DFT results

HSE06 predicts that Ag2HgSiTe4 (space group Pc) has a computed band-gap energy of 1.15 eV. r2SCAN predicts that Cu6ZnAl (space group Fm-3m) has an elastic shear modulus of 41 GPa and a tensile modulus of 112 GPa. r2SCAN gives Y3Sc4Se8 (space group R-3m) a magnetization M of 0.00 μB/atom. r2SCAN+U gives Ca2FeOsO6 (space group Cmc21) a site magnetic moment (max.) of 3.85 Bohr magnetons, a magnetization of 0.00 T and an energetic preference for ferromagnetism over the lowest-lying alternative ordering of -222.4 meV per magnetic atom. HSE06 predicts that GdB3O6 (space group P-6c2) has a computed E_g^dir of 5.89 eV. r2SCAN predicts that Si2As2O7 (space group P3) has a computed E_g^dir of 5.12 eV. vdW-DF3-opt2 gives Sr2ZrN2 (space group R-3m) a magnetization M of 0.00 μB/atom. HSE06 gives RbK2Au3P2 (space group R-3m) a computed E_g^dir of 1.66 eV and a computed electronic band gap E_g with SOC included of 1.42 eV. r2SCAN predicts that Cu2PdTe3 (space group P63/mmc) has a calculated density of 8.14 g/cm³, a formation energy with respect to competing phases of 78 meV per atom, a cohesive energy per atom of 3.24 eV per atom and a DOS at E_F of 0.41 per eV per atom. PBEsol gives LiMg2In3 (space group P4/mmm) an elastic shear modulus of 16 GPa and a tensile modulus of 42 GPa. r2SCAN+rVV10 gives PbHg3Au8O16 (space group P-4) a computed band-gap energy of 0.83 eV. r2SCAN+rVV10 gives SnBi3Sb6 (space group R-3m) a plasma frequency along the a axis of 1.95 eV, an ω_p (E ∥ b) of 1.95 eV, a plasma frequency along the c axis of 1.41 eV and a maximum directional plasma frequency ω_p,max of 1.95 eV.